- FeIrCo4 (Pmmm): DFT (PBEsol) (remark: not the ground state) density of states within about 0.2 eV of the Fermi energy 1.363 states/eV per atom, near-E_F spin polarization -21.92 %, G_VRH 115.5 GPa, Young's modulus (Voigt–Reuss–Hill average) 295.8 GPa, largest single-site spin moment (m_max) 2.557 μ_B, polycrystalline Poisson's ratio ν (Hill average) 0.281
- double perovskite La2ZnRhO6 (010), film thickness 11.3 Å: SOGGA density of states within about 0.2 eV of the Fermi energy 0.493 states/eV per atom, near-E_F spin polarization -70.10 %, largest single-site spin moment (m_max) 0.581 μ_B
- Rh2NiAl (110) (Fm-3m), film thickness 6.2 Å: DFT (PBEsol) density of states within about 0.2 eV of the Fermi energy 1.216 states/eV per atom, near-E_F spin polarization -11.74 %, largest single-site spin moment (m_max) 0.668 μ_B
- BaPd2Ge (11-20) (R-3m), film thickness 6.5 Å: DFT (PBEsol) density of states within about 0.2 eV of the Fermi energy 0.627 states/eV per atom
- Pt2Ni8Ga (001) (C2/m), film thickness 10.9 Å: DFT (PBEsol) density of states within about 0.2 eV of the Fermi energy 1.511 states/eV per atom, near-E_F spin polarization -56.87 %, largest single-site spin moment (m_max) 0.600 μ_B
- Ca2AgIn (110) (Fm-3m), film thickness 5.3 Å: HISS (remark: doubtful) density of states within about 0.2 eV of the Fermi energy 0.319 states/eV per atom
- La2Pd2Te (100) (P4/mbm), film thickness 3.9 Å: DFT (r2SCAN) density of states within about 0.2 eV of the Fermi energy 0.308 states/eV per atom
- SrIr2As2 (100) (I4/mmm), film thickness 4.0 Å: TM density of states within about 0.2 eV of the Fermi energy 0.913 states/eV per atom